First-principles data

Crystal, Symmetry, Case, Theory, Remark, (3−/2−) thermodynamic transition level above the valence band edge [eV]
α-aluminium oxide, "R-3c, No. 167", Cl-Zr pair (ClO–ZrAl), r²SCAN, Cl_O–Zr_Al(-2) has rearranged away from the named sites; the host may rearrange around Cl_O–Zr_Al(-2); some electrons of Cl_O–Zr_Al(-3) may be the host's own, 7.34